Simulation summary

HISS run on rhombohedral aluminum carbide Al13C2 (space group R-3m, rhombohedral) finished: electronic DOS in a window of about ±0.4 eV centered on the Fermi energy = 0.283 states/eV per atom, modulus of rigidity (Hill average) = 27.78 GPa, Young's modulus (Voigt–Reuss–Hill average) = 74.14 GPa, elastic constant C11 = 104.7 GPa, elastic constant C12 = 53.78 GPa, elastic constant C13 = 54.73 GPa
HSEsol run on tetragonal BaCaCo4Mg4Sn8Sr2 (space group I4/mmm, tetragonal) finished: electronic DOS in a window of about ±0.4 eV centered on the Fermi energy = 0.405 states/eV per atom
DFT (r2SCAN) run on In5AlN4P2 (space group P3m1) finished: electronic DOS in a window of about ±0.4 eV centered on the Fermi energy = 0.080 states/eV per atom
hybrid DFT (HSE06) run on Zr3TaSe8 (space group P-3m1) finished: electronic DOS in a window of about ±0.4 eV centered on the Fermi energy = 0.213 states/eV per atom
DFT (r2SCAN) run on RhCo2Ni8 (space group C2/m) finished: electronic DOS in a window of about ±0.4 eV centered on the Fermi energy = 1.016 states/eV per atom, spin polarization near the Fermi level = -70.65 %, maximum local spin moment = 1.953 μB
hybrid DFT (HSE06) run on orthorhombic Mn3NP (space group Cmcm, orthorhombic), spins ferromagnetic finished: electronic DOS in a window of about ±0.4 eV centered on the Fermi energy = 0.221 states/eV per atom, spin polarization near the Fermi level = 65.30 %, maximum local spin moment = 4.184 μB
DFT (PBEsol) run on monoclinic FeCo6Ga3 intermetallic (space group P21/m, monoclinic), +3% uniaxial strain along [100] finished: electronic DOS in a window of about ±0.4 eV centered on the Fermi energy = 0.849 states/eV per atom, spin polarization near the Fermi level = -42.24 %, maximum local spin moment = 2.756 μB, elastic strain energy = 6.014 meV/atom, uniaxial stress (tension positive) = 5.481 GPa
WC run on hexagonal hafnium titanium bismuth arsenide Hf3TiBi2As2 (space group P-6m2, hexagonal) finished: electronic DOS in a window of about ±0.4 eV centered on the Fermi energy = 0.377 states/eV per atom
DFT (PBEsol) run on MgPd4O8 (space group R-3m) finished: electronic DOS in a window of about ±0.4 eV centered on the Fermi energy = 0.621 states/eV per atom
WC run on cubic CoIrAl intermetallic (space group F-43m, cubic), spins up-up-down finished: electronic DOS in a window of about ±0.4 eV centered on the Fermi energy = 1.072 states/eV per atom, spin polarization near the Fermi level = -12.76 %, maximum local spin moment = 1.687 μB, relative energy vs. the run started with all spins parallel = 127.6 meV per Co atom
DFT (r2SCAN) run on Al6N2P3Sb (space group Pm) finished: electronic DOS in a window of about ±0.4 eV centered on the Fermi energy = 0.077 states/eV per atom
DFT (PBEsol) run on tetragonal Sc3IrZn2 intermetallic (space group I4/mmm, tetragonal), I4/mmm order with 56% unlike pairs finished: electronic DOS in a window of about ±0.4 eV centered on the Fermi energy = 0.598 states/eV per atom, relative energy E_rel (reference: P4/mmm ordering) = -17.47 meV/atom